{"compound": "BaSrW2O8", "space_group": "I-4", "system": "(001)-plane biaxial strain: +1.5%", "method": "LAK", "energy relative to the unstrained cell [meV/atom]": 2.240, "mean in-plane stress, positive in tension [GPa]": 1.784}
{"compound": "γ-TiCu", "system": "-3% strain applied along the [001] axis", "method": "EAM (force field)", "energy relative to the unstrained cell [meV/atom]": 1.900, "uniaxial stress, positive in tension [GPa]": -1.319}
{"compound": "MoSe2", "system": "sheet, +1.5% biaxial strain in its plane", "method": "PET-OMAD-S (machine-learned potential)", "energy relative to the unstrained cell [meV/atom]": 5.849, "mean in-plane stress, positive in tension [N/m]": 1.987}
{"compound": "Ga4SeS3", "system": "sheet, -0.8% uniaxial strain in its plane, at right angles to a shortest lattice vector", "method": "r2SCAN", "energy relative to the unstrained cell [meV/atom]": 0.592, "uniaxial stress, positive in tension [N/m]": -0.694}
{"compound": "In2Ga5As7", "space_group": "R3m", "system": "+2% biaxial strain in the (0001) plane", "method": "GFN1-xTB (tight binding)", "energy relative to the unstrained cell [meV/atom]": 6.289, "mean in-plane stress, positive in tension [GPa]": 2.022}
{"compound": "CaZrC4", "space_group": "P-1", "system": "(001)-plane biaxial strain: +1.2%", "method": "LDA", "remark": "doubtful: it includes the strain energy of another functional's geometry", "energy relative to the unstrained cell [meV/atom]": 3.884}
{"compound": "HfZr2SnS8", "space_group": "C2/m", "system": "(001)-plane biaxial strain: +1.5%", "method": "PET-OMAD-S+D3(BJ) (machine-learned potential)", "energy relative to the unstrained cell [meV/atom]": 2.973, "mean in-plane stress, positive in tension [GPa]": 1.458}
{"compound": "MgZnO2", "space_group": "R-3m", "system": "+1.2% strain applied along the [0001] axis", "method": "MACE-MPA-0 (machine-learned potential)", "energy relative to the unstrained cell [meV/atom]": 1.140, "uniaxial stress, positive in tension [GPa]": 3.088}
{"compound": "SiGe", "space_group": "P3m1", "system": "+1.2% strain applied along the [11-20] axis", "method": "Tersoff (force field)", "energy relative to the unstrained cell [meV/atom]": 1.373, "uniaxial stress, positive in tension [GPa]": 1.727}
{"compound": "Mg2Zn3O5", "space_group": "Cm", "system": "(001)-plane biaxial strain: -1.5%, cell clamped out of plane", "method": "PBE", "energy relative to the unstrained cell [meV/atom]": 5.250, "mean in-plane stress, positive in tension [GPa]": -4.394}
{"compound": "epsilon-iron monosilicide", "space_group": "P213", "system": "(111)-plane biaxial strain: +1%", "method": "r2SCAN", "energy relative to the unstrained cell [meV/atom]": 3.432, "mean in-plane stress, positive in tension [GPa]": 5.193}
{"compound": "cubic strontium hafnate", "system": "+1.6% strain applied along the [110] axis", "method": "optB88-vdW", "energy relative to the unstrained cell [meV/atom]": 2.640, "uniaxial stress, positive in tension [GPa]": 3.807}
{"compound": "Lu2Ni3Si5", "space_group": "Ibam", "system": "+1% strain applied along the [010] axis", "method": "PET-OMat-S (machine-learned potential)", "energy relative to the unstrained cell [meV/atom]": 0.673, "uniaxial stress, positive in tension [GPa]": 1.494}
{"compound": "cubic BaTiO3", "space_group": "Pm-3m", "system": "-1% biaxial strain in the (001) plane", "method": "LDA", "energy relative to the unstrained cell [meV/atom]": 3.149, "mean in-plane stress, positive in tension [GPa]": -4.050}
{"compound": "cadmium chloride", "space_group": "R-3m", "system": "-1% strain applied along the [11-20] axis", "method": "PET-OMat-S+D3(BJ) (machine-learned potential)", "energy relative to the unstrained cell [meV/atom]": 0.325, "uniaxial stress, positive in tension [GPa]": -0.433}
{"compound": "LaN3O6", "space_group": "R3m", "system": "(0001)-plane biaxial strain: -3.6%", "method": "MACE-MPA-0 (machine-learned potential)", "remark": "doubtful: it relaxed to a cell whose proportions differ from the given one's by over 8%", "energy relative to the unstrained cell [meV/atom]": 9.560, "mean in-plane stress, positive in tension [GPa]": -2.939}
{"compound": "aluminum nitride", "system": "-1% strain applied along the [11-20] axis", "method": "PET-MAD-S 1.6 (machine-learned potential)", "energy relative to the unstrained cell [meV/atom]": 1.061, "uniaxial stress, positive in tension [GPa]": -3.345}
{"compound": "Ta2W3", "space_group": "Fmmm", "system": "+2% uniaxial strain along [100], other dimensions held", "method": "EAM (force field)", "energy relative to the unstrained cell [meV/atom]": 7.644, "uniaxial stress, positive in tension [GPa]": 7.198}
{"compound": "Zr3HfO8", "space_group": "P-4m2", "system": "+3% biaxial strain in the (110) plane", "method": "SevenNet-0 (machine-learned potential)", "energy relative to the unstrained cell [meV/atom]": 19.78, "mean in-plane stress, positive in tension [GPa]": 8.532}
{"compound": "tetragonal molybdenum monoboride", "system": "(001)-plane biaxial strain: -1.6%", "method": "PET-OMAD-S (machine-learned potential)", "energy relative to the unstrained cell [meV/atom]": 8.695, "mean in-plane stress, positive in tension [GPa]": -8.767}
{"compound": "Zn2SiGeN4", "space_group": "Pc", "system": "-1% biaxial strain in the (001) plane", "method": "PBEsol", "energy relative to the unstrained cell [meV/atom]": 2.700, "mean in-plane stress, positive in tension [GPa]": -3.877}
{"compound": "GaAlN2", "space_group": "P3m1", "system": "(0001)-plane biaxial strain: +1%, cell clamped out of plane", "method": "BLYP", "energy relative to the unstrained cell [meV/atom]": 3.013, "mean in-plane stress, positive in tension [GPa]": 4.263}
{"compound": "SnGe2Si3N8", "space_group": "C2", "system": "(001)-plane biaxial strain: -2.4%, cell clamped out of plane", "method": "PET-OMat-S (machine-learned potential)", "energy relative to the unstrained cell [meV/atom]": 20.45, "mean in-plane stress, positive in tension [GPa]": -12.69}
{"compound": "InGa6AlN8", "space_group": "Pm", "system": "(010)-plane biaxial strain: +0.5%", "method": "r2SCAN", "energy relative to the unstrained cell [meV/atom]": 0.715, "mean in-plane stress, positive in tension [GPa]": 1.925}
{"compound": "LiMg2", "space_group": "P63/mmc", "system": "+2% strain applied along the [0001] axis", "method": "PET-OMat-S (machine-learned potential)", "energy relative to the unstrained cell [meV/atom]": 1.469, "uniaxial stress, positive in tension [GPa]": 1.066}
{"compound": "tungsten trioxide", "space_group": "Pm-3m", "system": "(001)-plane biaxial strain: +3%, cell clamped out of plane", "method": "PBEsol", "energy relative to the unstrained cell [meV/atom]": 47.24, "mean in-plane stress, positive in tension [GPa]": 17.27}
{"compound": "Sn2GeSeTe2", "space_group": "P-3m1", "system": "(0001)-plane biaxial strain: +1.6%, cell clamped out of plane", "method": "PBE", "remark": "doubtful", "energy relative to the unstrained cell [meV/atom]": 4.034}
{"compound": "GeSi3", "space_group": "R3m", "system": "(0001)-plane biaxial strain: +1.2%", "method": "MACE-MPA-0 (machine-learned potential)", "energy relative to the unstrained cell [meV/atom]": 3.364, "mean in-plane stress, positive in tension [GPa]": 2.084}
{"compound": "ZrTiN2", "space_group": "P4/mmm", "system": "(001)-plane biaxial strain: -1.6%", "method": "PET-OMAD-S (machine-learned potential)", "energy relative to the unstrained cell [meV/atom]": 11.41, "mean in-plane stress, positive in tension [GPa]": -11.13}
{"compound": "GeSiN2O", "space_group": "Cm", "system": "-1.5% biaxial strain in the (001) plane", "method": "r2SCAN", "energy relative to the unstrained cell [meV/atom]": 5.375, "mean in-plane stress, positive in tension [GPa]": -4.545}
{"compound": "rutile (titanium dioxide)", "system": "+3% uniaxial deformation along [001], cell otherwise fixed", "method": "LDA", "energy relative to the unstrained cell [meV/atom]": 14.26, "uniaxial stress, positive in tension [GPa]": 14.65}
{"compound": "RbCdF3", "space_group": "Pm-3m", "system": "-2.25% biaxial strain in the (110) plane", "method": "WC", "energy relative to the unstrained cell [meV/atom]": 5.670, "mean in-plane stress, positive in tension [GPa]": -2.397}